Computed values

Within HSE06 ΔSCF on r2SCAN+rVV10 geometries, a surface O atom (bonded to Si, and to Si of the adsorbate; 0.8 Å below the adsorbate-free surface's top heavy atom) beside reacted SiH2I2 (split into HI2Si (on O) and H (on Si)) on dried amorphous SiO2, with strained, exposed Si and 1.4 free OH per nm² (coverage 0.69 per nm²) (remark: its lab check passed, but had no case like this; one small patch, and a learned potential made the glass; the surface is metastable, as it has a lower form; other products may be lower) is found to have a core-level O 1s binding energy (from the vacuum level of the adsorbate-free surface, calibrated to one measured line) of 537.81 eV and a core-level O 1s binding-energy shift (relative to the substrate's own line) of -0.35 eV.
An O atom (bonded to C, and to Hf of the surface) of intact adsorbed HCOOH on hydroxylated monoclinic HfO2(-111) surface (2.3 terminal OH/nm², 2.3 bridging OH/nm²) (coverage 0.76 per nm²) was studied in PBEsol ΔSCF on r2SCAN+rVV10 geometries (remark: its lab check passed, but had no case like this; at best metastable, as a reacted form is lower), where its core-level O 1s binding energy (from the vacuum level of the adsorbate-free surface, calibrated to one measured line) equals 537.81 eV and its core-level O 1s binding-energy shift (relative to the substrate's own line) equals 2.46 eV.
Within RPBE ΔSCF on r2SCAN+rVV10 geometries, an O atom (bonded to C, and to 2 Mo of the surface) of intact adsorbed HCOOH on bare Mo(110) (coverage 0.89 per nm²) is found to have a core-level O 1s binding energy (from the Fermi level, calibrated to one measured line) of 531.35 eV.
A surface O atom (bonded to 2 Al, and to Al of the adsorbate; accepting an H bond from O; level with the adsorbate-free surface's top heavy atom) beside the adsorbed product of the step O-AlMe2* + O3 → O-AlMe(CH2-OOOH)* (earlier: AlMe3 monomer binds at O-H and loses Me as CH4) on hydroxylated (0001) surface of α-Al2O3 with a bridging OH density of 15.3 nm⁻² (coverage 0.73 per nm²) was studied in HSE06 ΔSCF on r2SCAN+rVV10 geometries (remark: its lab check passed, but had no case like this; the product may have lower forms), where its core-level O 1s binding energy (from the vacuum level of the adsorbate-free surface, calibrated to one measured line) equals 533.85 eV and its core-level O 1s binding-energy shift (relative to the substrate's own line) equals -0.31 eV.
Within PBEsol ΔSCF on r2SCAN+rVV10 geometries, an O atom (bonded to C; one of 3 alike) of intact adsorbed Mo(CO)6 on clean RuAl(110) slab (coverage 1.00 per nm²) (remark: its lab check passed, but had no case like this; at best metastable, as a reacted form is lower; a charge-transfer final state, so the main line may lie higher) is found to have a core-level O 1s binding energy (from the Fermi level, calibrated to one measured line) of 532.55 eV.
clean wurtzite ZnO(10-10) was studied in r2SCAN ΔSCF on r2SCAN+rVV10 geometries, where its core-level O 1s binding energy (interior line, about 5 Å deep, from the vacuum level, calibrated to one measured line) equals 535.47 eV.